DFT results

Q: What does DD-r²SCAN give for the Be<sub>Si</sub>–S<sub>C</sub> complex in 4H-SiC (in its lowest form at each charge) (remark: not checked against measurements)?
A: The minimum principal component of the elastic dipole tensor for q = 0 (positive = expansive) is 9.2 eV, the intermediate eigenvalue of the elastic dipole tensor in charge state 0 (positive for lattice expansion) is 10.2 eV and the maximum eigenvalue of the elastic dipole tensor P<sub>ij</sub> for q = 0 (positive = expansive) is 10.3 eV.

Task: estimate the HSE06 result for Mg on Al's site next to Zn on Al's site in alpha-Al2O3 (space group R-3c) (in its lowest form at each charge) (remark: the supercell may bias an open shell's anisotropy; not checked against measurements).
Answer: algebraically smallest eigenvalue of P<sub>ij</sub>, the elastic dipole tensor, in the +1 charge state with E<sub>F</sub> at the valence-band edge (positive if the crystal expands) 13.4 eV, middle principal elastic dipole moment at charge +1, Fermi level at VBM (sign convention: positive expands the crystal) 15.2 eV and maximum principal elastic dipole, charge +1, E<sub>F</sub> − E<sub>VBM</sub> = 0 (positive for expansion) 21.0 eV

Q: What does r²SCAN give for the Ba<sub>Hf</sub>–F<sub>i</sub> complex in monoclinic HfO<sub>2</sub> (space group P2<sub>1</sub>/c) (in its lowest form at each charge) (remark: not checked against measurements)?
A: The algebraically smallest eigenvalue of P<sub>ij</sub>, the elastic dipole tensor, in the -1 charge state with E<sub>F</sub> at the valence-band edge (positive if the crystal expands) is 15.0 eV, the middle principal elastic dipole moment at charge -1, Fermi level at VBM (sign convention: positive expands the crystal) is 28.5 eV and the maximum principal elastic dipole, charge -1, E<sub>F</sub> − E<sub>VBM</sub> = 0 (positive for expansion) is 40.5 eV.

Task: estimate the r²SCAN result for B on Ga's site next to Zn on Ga's site in wurtzite GaN (space group P63mc) (in its lowest form at each charge) (remark: not checked against measurements).
Answer: minimum principal component of the elastic dipole tensor for q = 0 (positive = expansive) -11.8 eV, intermediate eigenvalue of the elastic dipole tensor in charge state 0 (positive for lattice expansion) -7.5 eV and maximum eigenvalue of the elastic dipole tensor P<sub>ij</sub> for q = 0 (positive = expansive) -0.4 eV